r2SCAN run on Cu2C5NH4SBr in Pc, no. 7 finished: effective mass of holes at 8° to the a-axis = 0.50 m₀, effective mass of holes at 8° to the ab-plane normal = 2.2 m₀, m_h* along b = 24 m₀
r2SCAN run on TiMoSb4 in Cm finished: enthalpy of formation = -0.22 eV/atom